Crystal & Case & Theory & Remark & Harmonic wavenumber [cm-1] \\
\hline
(101)-oriented alpha-cristobalite SiO$_{2}$ with 4.9 Q3 Si-OH surface sites per nm² & band of the Si-O stretch of OH bonded to Ru and Si (mixed with the bend of CH bonded to two C and Ru; one mode per cell) at the reacting site after the step O-H* + RuCp2 → O-Ru(C5H5)* + CpH, lateral cell size 1.6 nm² & r2SCAN+rVV10 & such values missed their lab check in r2SCAN+rVV10; the product may have lower forms & 864 \\